Calculated properties

crystal  symmetry  case  method  remark  result
ZnTe  F-43m  cleavage on the (100) plane, cut between atomic planes 1.53 Å apart, with Zn outermost on one side and Te on the other  PBEsol on rescaled r2SCAN geometries  not checked against measurements; may depend on the slab's thickness  ideal work of separation W_sep to create two unrelaxed surfaces 2.72 J/m2
near-interfacial V_O in an amorphous Y2O3/SiO2 bilayer, both layers amorphous  -  0.2 Å deep in a-SiO2 from interface 1, bonded to 2 Si and 1 Y, for E_F at the valence band edge of a-Y2O3 and O2 molecules as the reservoir  HISS  one site in one model; not checked against measurements  defect formation energy E_f for q = +1 4.78 eV; defect formation energy E_f for q = 0 5.80 eV